Calculated properties

AlY3F12 (Im-3m) by SevenNet-l3i5 (machine-learned potential) (remark: doubtful: the cell and its end members may not have kept one structure) => mixing enthalpy with respect to Pm-3m YF3 and Pm-3m AlF3 68.04 meV per atom